Computed values

PBEsol ΔSCF on r2SCAN+rVV10 geometries gives a surface Al atom (bonded to 4 O, and to N of the adsorbate; 1.0 Å below the adsorbate-free surface's top heavy atom) beside intact adsorbed Ta(NMe2)5 on amorphous Al2O3 with 7.2 OH per nm² (coverage 0.45 per nm²) (remark: its lab check passed, but had no case like this; one small patch, and a learned potential made the glass; the surface is metastable, as it has a lower form; partly dissociated, with a bond stretched by over 18%; its calibration, in a metal, may not carry over; at best metastable, as a reacted form is lower; a bond of the surface opens) a BE(Al 2p3/2) relative to E_vac of the surface prior to adsorption (single-line experimental calibration) of 79.10 eV.